First-principles data

r2SCAN-D4//ωB97X-D3(BJ) predicts that the gas-phase dissociative ionization e⁻ + WF6(PMe3) → WF6⁺ + PMe3 + 2 e⁻ (remark: not checked against measurements) has a thermochemical threshold at 0 K of 14.41 eV.